Simulation summary

compound & symmetry & case & functional & remark & result \\
\hline
reaction Ru(EtCp)(dmpd)* + O* → Ru(cyclo[C(CHCH3)CHCHCHCH])(dmpd)* + OH* on Ru(10-11) & - & dmpd: 2,4-dimethylpentadienyl & harmonic transition-state theory on optB88-vdW//rev-vdW-DF2 & the same calculation in rev-vdW-DF2 missed its lab check on barriers & log10 of the forward rate constant in s⁻¹ (200 °C, per site at unit coverages) -1.9; log10 of the forward rate constant in s⁻¹ (300 °C, per site at unit coverages) 0.8; log10 of the forward rate constant in s⁻¹ (400 °C, per site at unit coverages) 2.7 \\
vacuum-separated Hf₀.₅Zr₀.₅O₂ (101) slab containing 8 cation planes and constructed from the non-centrosymmetric orthorhombic structure (space group Pca2_1) & - & c as the polar axis, Hf layers alternating with Zr layers, 37 Å² surface cell with 2 H⁺ bound to the negative side and 2 OH⁻ to the positive side & r2SCAN on r2SCAN+rVV10 geometries & not checked against measurements & energy of the crystal that it was cut from relative to the bulk monoclinic (P21/c) phase 54.6 meV per cation \\
Ge & #227 & under [210] uniaxial tensile stress & r2SCAN & - & volume change (at 1% tensile strain) 0.6 %; volume change (at 2.5% tensile strain) 1.4 %; volume change (at 5% tensile strain) 3.0 %; volume change (at 7.5% tensile strain) 4.4 %; volume change (at 10% tensile strain) 5.8 %; volume change (at 12.5% tensile strain) 7.4 % \\
tetrahydrofuran adsorbed on α-cristobalite SiO2(101) with 4.9 single silanols per nm² & - & not dissociated, surface concentration 0.61E14 cm-2 & HSE06-D3//r2SCAN+rVV10 & the same calculation in r2SCAN+rVV10 missed its lab check & adsorption energy (negative if bound) -0.83 eV \\
clean TiN(100) & - & inhibitor layer of butanethiol (bound by BuSH → C4H9S* + ½ H2), slab cell with a surface area of 1.78 nm² & r2SCAN+rVV10 & this method missed its lab check on layers' densities and losses; its electronic state is in doubt & saturation coverage (until sites run out or further molecules gain over 0.7 eV less than the first) 5.6 molecules per nm² \\
gaseous Ru(CH3NC(CH3)NCH2)(Me-amd)(CO)2 & - & Me-amd: N,N'-dimethylacetamidinate & ωB97M-V//ωB97X-D3(BJ) & - & ground-state spin multiplicity 2 \\
first transition state for cleavage of the Ge–Si bond in the SiGe cluster model Ge(SiH₃)(OH)₂-SiH₃ by HF₂⁻ in aqueous solution & - & 3 further explicit waters, etchant at 1 mol/L, associative path; at this point: Ge-F forms & ωB97M-V/SMD//B3LYP-D4 & - & Ge-Si Wiberg bond order (bond to the leaving group) 0.94; intrinsic atomic orbital charge on the central Ge 0.85 e; intrinsic atomic orbital charge on the leaving Si 0.44 e; Ge-F Wiberg bond order (forming bond) 0.05 \\
amorphous SiBCN with 8% H (modelled as Si28B24N54C8H10) & - & reaction B-N + H2 → B-H + H-N of one molecule with one B-N bond, at one 1.49 Å bond picked as typical, with the attacked B bonded to 2 N and 1 C, and the leaving N to 1 B and 2 Si at angles of 104° and 129° to the bond, with the molecule beside it, before it reacts & r2SCAN+rVV10 & the glass is a bond-switching model & Bader charge of the attacked B 2.17 e; Bader charge of the leaving N -2.29 e; Bader charge of the molecule's attacking H 0.02 e; Bader charge of the transferred H -0.03 e \\
amorphous Hf2Si2O5N2 & - & reaction Si-O + HF → Si-F + H-O of one molecule with one Si-O bond, at one 1.63 Å bond picked as typical, with the attacked Si bonded to 1 O and 3 N, and the leaving O to 2 Si at an angle of 132° to the bond & PBE0-D3(BJ) on r2SCAN+rVV10 geometries & a learned potential made the glass; the molecule splits at another bond first; the attacked bond doesn't fully break & calculated gap of the cell at Γ (in the product) 4.66 eV \\
zinc-blende BP & #216 & point defect Ru_B, net charge +1 per defect, number density 1 x 10^20/cm^3, scattering by free charge carriers excluded & HSE06 (partly with r2SCAN force constants) + T-matrix and Boltzmann transport & the same calculation in r2SCAN missed its lab check on dopants that give free carriers; from a small supercell, whose images affect the defect strongly & mean phonon-defect scattering rate (1.5 THz) 0.41 ns⁻¹; mean phonon-defect scattering rate (2 THz) 1.7 ns⁻¹; mean phonon-defect scattering rate (3 THz) 30 ns⁻¹; mean phonon-defect scattering rate (4 THz) 640 ns⁻¹; mean phonon-defect scattering rate (6 THz) 57 ns⁻¹; mean phonon-defect scattering rate (8 THz) 110 ns⁻¹ \\
Si(OSiH₃)F₂–OSiH₃ + H2O (aqueous Si–O cleavage assisted by NH₃, SiO₂ cluster model) & - & 3 extra explicit H2O, [etchant] = 1 M, associative pathway & r2SCAN-D4/SMD//B3LYP-D4 & this method missed its lab check & Gibbs energy of the reactant complex relative to the separated reactants (25 °C) 26.8 kJ/mol; Gibbs energy of the first transition state relative to the separated reactants (Si-O forms and H transfer, 25 °C) 35.9 kJ/mol; Gibbs energy of the intermediate relative to the separated reactants (adduct, 25 °C) -19.9 kJ/mol; Gibbs energy of the second transition state relative to the separated reactants (Si-O breaks, 25 °C) 32.0 kJ/mol; Gibbs energy of the product complex relative to the separated reactants (25 °C) -14.1 kJ/mol \\
one Cr atom on free-standing single-layer h-BN with one missing B atom, under 6% biaxial tensile strain & - & - & RPBE on r2SCAN+rVV10 geometries & the same calculation in r2SCAN+rVV10 missed its lab check & binding energy (at its deepest site, against the free atom, positive if bound) 8.83 eV; energy relative to the free atom (at the transition state for passing through) -8.44 eV; energy relative to an adatom on the pristine sheet (at its deepest site) -8.89 eV; energy relative to an adatom on the pristine sheet (at the transition state for passing through) -8.50 eV \\
Cu–Br pair (neutral atoms, isolated) & - & lowest electronic state identified & scalar-relativistic r2SCAN & - & highest occupied orbital energy (1.2 Å apart) -6.88 eV; highest occupied orbital energy (1.3 Å apart) -6.59 eV; highest occupied orbital energy (1.4 Å apart) -6.39 eV; highest occupied orbital energy (1.5 Å apart) -6.25 eV; highest occupied orbital energy (1.6 Å apart) -6.15 eV; highest occupied orbital energy (1.8 Å apart) -6.04 eV \\
diffusion of the Mo vacancy along the (103)[010] symmetric tilt grain boundary in C11b MoSi2 & - & - & RPBE & not checked against measurements & segregation energy from the same defect in bulk MoSi2 (negative if bound) -0.84 eV \\
silicon vacancy near the interface between SiO₂ and Si₀.₇₅Ge₀.₂₅(001) strained to the Si lattice & - & 3.3 Å into the Si0.75Ge0.25 from interface 2, at a site bonded to 1 Ge + 3 Si, Fermi level at the VBM of Si0.75Ge0.25, against Si & HSE06 & one site in one model; the defect moves or rebonds away from this site; not checked against measurements & formation energy (charge -1) 3.05 eV \\
Mn–Zn pair (neutral atoms, isolated) & - & lowest unrestricted SCF solution located & scalar-relativistic r2SCAN & - & expectation value of S² (0.25 Å apart) 0.75; expectation value of S² (0.3 Å apart) 0.76; expectation value of S² (0.35 Å apart) 0.76; expectation value of S² (0.4 Å apart) 0.75; expectation value of S² (0.45 Å apart) 0.75; expectation value of S² (0.5 Å apart) 0.91 \\
Heusler ScCu2In & Fm-3m & r2SCAN structure & HSE06 + Boltzmann transport with a constant mean free path & not checked against measurements & transverse orbital magnetoresistance Δρ/ρ (averaged over three axes, with field times mean free path at 100 T nm) 1.3 %; transverse orbital magnetoresistance Δρ/ρ (averaged over three axes, with field times mean free path at 1000 T nm) 48 %; longitudinal orbital magnetoresistance Δρ/ρ (averaged over three axes, with field times mean free path at 100 T nm) 0.80 %; longitudinal orbital magnetoresistance Δρ/ρ (averaged over three axes, with field times mean free path at 1000 T nm) 13 % \\
N on O's site in amorphous In-Ga-Zn oxide (In:Ga:Zn = 1:4:1) & - & at an O site originally bonded to Ga at 1.83 Å, Ga at 1.87 Å, Ga at 1.97 Å & HSE06 (relaxed in HSE06) & a learned potential made the glass; not checked against measurements, and a related check on crystals missed; one site in one model & reaction energy of filling the O vacancy (negative if favourable) (from ½N2, charge 0 when empty and -1 when filled, Fermi level at the conduction band minimum) -0.74 eV; reaction energy of filling the O vacancy (negative if favourable) (from ½N2, charge +2 when empty and -1 when filled, Fermi level at the conduction band minimum) -1.50 eV \\
AlH* on Cu(111) & - & - & rev-vdW-DF2 & - & shortest bond from adsorbate Al to surface Cu 2.42 Å; Al-H bond length within the adsorbate 1.59 Å \\
gaseous SnH2(OH2) & - & name: aquadihydridotin & ωB97M-V without VV10//ωB97X-D3(BJ) & not checked against measurements & mean static electronic polarizability 8.85 Å³ \\
Si(OH)₂F–OSi(OH)₃ + H2O (aqueous Si–O cleavage assisted by NH₃, SiO₂ cluster model) & - & 3 extra explicit H2O, [etchant] = 1 M, associative pathway & ωB97M-V/C-PCM//B3LYP-D4 & this method missed its lab check & Gibbs energy of the product complex relative to the separated reactants (25 °C) 24.9 kJ/mol \\
CdTe & F-43m & Be on Cd's site at the coherent twin boundary on (111), a rotation twin, charge 0 & PBEsol on r2SCAN geometries & not checked against measurements & segregation energy (on the site nearest the fault plane, negative if bound) 0.019 eV; segregation energy (on the lowest site near the fault, negative if bound) -0.005 eV \\
charge-compensated V-doped polar orthorhombic Hf₀.₅Zr₀.₅O₂ (Pca2_1) with V on 12.5% and vacancies on 3.12% of the cation sites & - & zero external stress, random alloy modelled by one Zr₁₄Hf₁₃V₄O₆₄ SQS & LDA & linear only in small fields & mean static permittivity (at fixed strain) 28.1; static permittivity along the long axis a (at fixed strain) 24.4; static permittivity along b (at fixed strain) 25.3; static permittivity along the polar axis c (at fixed strain) 34.5 \\
amorphous indium-zinc oxide (1:1 In:Zn) & - & O atom (bonded to 4 Zn; 2.82 Å from the defect) at an O vacancy (charge 0; the missing O was bonded to 1 In and 3 Zn; nearest metals Zn at 1.5 Å, Zn at 1.7 Å, Zn at 1.7 Å, Zn at 2.7 Å and In at 3.0 Å) & LAK on r2SCAN geometries & such values missed their lab check; a learned potential made the glass; it may ionize in a larger cell; includes a lasting rearrangement of the glass & quadrupole coupling C_Q of ¹⁷O -1.93 MHz \\
single platinum atom on free-standing graphene with a divacancy whose 4 rim carbons each carry one H & - & - & RPBE on r2SCAN+rVV10 geometries & not checked against measurements; a trap on the path costs more to leave; the highest hop lies on one face, not in the crossing & barrier to pass through the sheet from where it lands 1.22 eV \\
unsupported 8-cation-layer ZrO₂ (1̄01) slab cleaved from the monoclinic P21/c phase & - & 3 × (O → NH) per face per cell, cell area 35 Å² & PBEsol on r2SCAN+rVV10 geometries & not checked against measurements & surface energy (mean of both faces, relative to the crystal and free NH3 and H2O at 0 K) 2.58 J/m²; energy relative to the bulk monoclinic (P21/c) phase and free NH3 and H2O at 0 K 712.2 meV per cation; energy change from the bare film (per O replaced by NH, taking up NH3 and giving off H2O, negative if favorable) 0.912 eV \\
Al3Sc & Pm-3m & dissolved Nb, rich limits set by the pure elements or spontaneous vacancies, ignoring other compounds & r2SCAN & this method missed its lab check; this route is in doubt & equilibrium activation energy of diffusion by Al vacancies, from its most stable site (Al-rich) 5.09 eV; equilibrium activation energy of diffusion by Al vacancies, from its most stable site (Sc-rich) 2.11 eV \\
gas-phase DEA reaction SnF(OH)₃ + e⁻ → Sn(OH)₃ + F⁻ & - & - & r2SCAN-D4//ωB97X-D3(BJ) & not checked against measurements & thermochemical threshold energy at 0 K 1.42 eV \\
4H-SiC & #186 & N_C–Oᵢ pair, 4H polytype, charge 0, spin 1/2, on the quasi-cubic site of C, about Cs symmetry, nucleus: C with 4 Si at 1.88 to 1.90 Å, 3.57 Å from the atom with the most spin & PBEsol on HSE06 geometries & this charge is never the stable one & isotropic ¹³C hyperfine coupling a 26.0 MHz; axial ¹³C hyperfine coupling b (A∥ = a + 2b) 0.11 MHz; net spin on the atom (in its Voronoi cell) 0.005 electrons \\
wet-etch step in which aqueous OH⁻ breaks the Si-H bond of SiGe (modeled as the cluster Si(GeH₃)₂(SiH₃)-H) & - & 3 extra explicit H2O, [etchant] = 1 M, associative pathway & PBE0-D3(BJ)/SMD//B3LYP-D4 & this method missed its lab check; the change with temperature is unreliable & log10 of the Eyring rate per bond in s⁻¹ (80 °C, 1 mol/L of etchant) -0.1 \\
(001)-oriented polar orthorhombic Hf₀.₅Zr₀.₅O₂ (space group Pca2_1) between short-circuited (110)-oriented tungsten electrodes & - & 8 cation planes thick, ordered alloy, bcc W strained to fit the film, single domain, polarization counted from cubic fluorite, with Si in place of all the outermost cations at its top interface, at the top electrode & LDA on r2SCAN+rVV10 geometries & the same calculation in r2SCAN+rVV10 missed its lab check; an interface reacted; includes any change in the interface's bonding & change in the electron barrier on polarization switching (pointing away from the electrode minus toward it) 0.46 eV \\
Mg-doped monoclinic HfO₂ (P21/c) with Mg on 3.12% of cation sites and charge-compensating vacancies on 1.56% of O sites & - & lattice-matched to the polar phase's (001) plane under -3% biaxial strain, own minimum-energy orientation, cation disorder from a single Hf₃₁MgO₆₃ SQS & r2SCAN+rVV10 & - & monoclinic angle 97.8 degrees; volume per cation site 32.84 Å³; mean in-plane stress (positive if tensile) -14.8 GPa \\